DFT results

compound & system & method & remark & initial-state O 1s core-level shift (CLS) from the mean O binding energy in the defect-free film [eV] & initial-state chemical shift of the O 1s XPS binding energy from the same atom's defect-free value [eV] \\
\hline
amorphous InGaZnO4 & O atom (bonded to 2 In and 2 Zn; 2.55 Å from the defect) at an O vacancy (charge +2; the missing O was bonded to 3 In and 1 Zn; nearest metals In at 2.2 Å, Zn at 2.3 Å, In at 2.4 Å, In at 2.6 Å and Ga at 3.1 Å) & r2SCAN & not checked against measurements; a learned potential made the glass; without the cell's charged background, about 0.2 eV higher per unit of positive charge; with the core hole its sign may differ & -0.01 & 0.55 \\